| Formula | Case | Method | Remark | Log10 of the uptake rate on TiN(100) over that on HfO2 (150 °C) | Log10 of the uptake rate on TiN(100) over that on HfO2 (250 °C) |
|---|---|---|---|---|---|
| bare TiN(100) versus amorphous HfO2 with 6.7 OH per nm² | initial uptake of tetrakis(dimethylamido)hafnium after the inhibitor butylphosphonic acid (100 Pa; a layer with a one-molecule gap in each cell wherever it stays), precursor at 10 Pa | transition-state theory on optB88-vdW//r²SCAN+rVV10 (no better than guessing on published processes) | r2SCAN+rVV10 missed its lab check on sticking probabilities; first steps on ideal surfaces, not a film's selectivity; one patch of a glass that a learned potential made; this approach missed its lab check on selectivity; uptake on HfO2 may be too high; uptake on TiN(100) is rough | -22.2 | -19.9 |